Calculated properties

When BaPbF4 (space group R-3m) is calculated with r²SCAN, the net magnetic moment is 0.0 μB/atom. When CsInBr4 (space group Ama2) is calculated with r2SCAN+rVV10, the net magnetic moment is 0.0 μB/atom. We ran r2SCAN+U on orthorhombic LiFeO₂ (space group Pmmn, no. 59) and found that its net magnetic moment is 0.0 μB/atom. When CsNiS₂ (space group Immm, no. 71) is calculated with r2SCAN+rVV10, the net magnetic moment is 0.0 μB/atom.